Calculated properties

At the r2SCAN meta-GGA level, SrPtAs2 (space group P2/m, monoclinic) shows a CIELAB lightness L* of 71, a CIELAB red-green coordinate a* of 2, a color parameter b* of 4 and a chroma (C*_ab) of 4.
At the r2SCAN meta-GGA level, YAu4Zn2 (space group I4/mmm, tetragonal) shows an Y 4d orbital occupancy per atom of 2.3, a normalized first moment of the occupied Y 4d projected density of states about E_F of -3.13 eV, an Au 5d orbital occupancy per atom of 9.7, a normalized first moment of the occupied Au 5d projected density of states about E_F of -4.96 eV, a Zn 3d orbital occupancy per atom of 10 and a normalized first moment of the occupied Zn 3d projected density of states about E_F of -7.68 eV.